Calculations on Mg₂SiGeSe₆ [R3, no. 146] with r2SCAN+D3(BJ) yield an average electron effective mass of 0.36 m_e.